ordered Cs0.5K0.5ZnAs(11-20) slab in #164, 8.4 Å film / r2SCAN meta-GGA / surface energy 0.4 J/m2
YScPd2 in P4/mmm, (110) surface, 9.5 Å film / DFT-LDA (remark: doubtful: it includes the strain energy of another functional's geometry) / surface energy 1.3 J/m2
intermetallic ScZrZn2(010) slab in #63, 14.0 Å film / BEEF-vdW (remark: doubtful: it includes the strain energy of another functional's geometry) / surface energy 1.5 J/m2
intermetallic TiRh2Al(100) slab in #139, 4.1 Å film / HSE06 hybrid DFT (remark: doubtful: it includes the strain energy of another functional's geometry) / surface energy 2.3 J/m2
intermetallic IrCuAl2(110) slab in #67, 6.4 Å film / SevenNet-l3i5 (machine-learned potential) / surface energy 1.2 J/m2
Hf6CuZn5 in Immm, (001) surface, 13.8 Å film / HSE03 (remark: doubtful: it includes the strain energy of another functional's geometry) / surface energy 1.9 J/m2
cadmium telluride (CdTe) in #61, (010) surface, 18.4 Å film / HSE06 hybrid DFT / surface energy 0.1 J/m2
intermetallic Mg2Ga2Al3(100) slab in #12, 14.2 Å film / r2SCAN meta-GGA / surface energy 0.8 J/m2
FrInO2 (francium indium oxide) in #122, (110) surface, 20.2 Å film / vdW-DF-cx (remark: doubtful: it includes the strain energy of another functional's geometry) / surface energy 0.8 J/m2
intermetallic Nb2Mn3Al(10-10) slab in #194, 4.2 Å film / SevenNet-0 (machine-learned potential) / surface energy 2.4 J/m2
BeCu2I4 (beryllium copper iodide) in #121, (101) surface, 10.5 Å film / SevenNet-0 (machine-learned potential) / surface energy 0.1 J/m2
Sr3Al2Ge2 (strontium aluminum germanide) in #71, (010) surface, 9.6 Å film / HISS (remark: doubtful: it includes the strain energy of another functional's geometry) / surface energy 0.8 J/m2
Ba2EuReO6 (barium europium rhenium oxide) in #225, (110) surface, 6.0 Å film / r2SCAN meta-GGA (remark: not the ground state; doubtful: it includes the strain energy of another functional's geometry) / surface energy 1.0 J/m2
hexagonal cadmium selenide(10-10) slab, 14.9 Å film / WC (remark: doubtful: it includes the strain energy of another functional's geometry) / surface energy 0.3 J/m2
aluminum nitride (AlN) in #136, (110) surface, 5.6 Å film / r2SCAN meta-GGA / surface energy 2.6 J/m2
hexagonal lanthana(10-11) slab, 11.8 Å film / SevenNet-0 (machine-learned potential) / surface energy 0.9 J/m2
NbNiGe in I4/mmm, (001) surface, 6.4 Å film / PET-OMat-S (machine-learned potential) / surface energy 1.9 J/m2
ordered Zr0.5Ti0.5Si2(100) slab in #51, 5.4 Å film / HSE06 hybrid DFT (remark: doubtful: it includes the strain energy of another functional's geometry) / surface energy 1.8 J/m2
intermetallic NbGa(101) slab in #141, 10.7 Å film / r2SCAN+SOC (remark: doubtful: it includes the strain energy of another functional's geometry) / surface energy 2.4 J/m2
intermetallic SrPdAl3(100) slab in #107, 6.5 Å film / DFT (PBEsol) / surface energy 1.1 J/m2
intermetallic Ba2Au2Sn(010) slab in #71, 6.4 Å film / BEEF-vdW (remark: doubtful: it includes the strain energy of another functional's geometry) / surface energy 0.4 J/m2
In2CuSe3Cl(010) slab in #8, 6.1 Å film / SevenNet-l3i5 (machine-learned potential) / surface energy 0.4 J/m2
La2NSeF(110) slab in #12, 11.4 Å film / HSE06 hybrid DFT / surface energy 0.8 J/m2
TaMoN2 (tantalum molybdenum nitride) in #187, (11-20) surface, 4.3 Å film / BEEF-vdW (remark: doubtful: it includes the strain energy of another functional's geometry) / surface energy 2.6 J/m2